Q: What does GLLB-SC give for GaB$_3$N$_2$P$_2$ (Pmm2) (at 4 GPa)?
A: The mean electron effective mass is 0.45 electron masses.

Q: What does DFT-r2SCAN give for NaMgAs (P4/nmm) (-0.5% strain applied along the [100] axis)?
A: The lowest optical phonon at the zone centre (negative if imaginary) is 81.89 cm⁻¹, the mean electronic relative permittivity is 6.656 and the long-wavelength refractive index (mean over directions) is 2.580.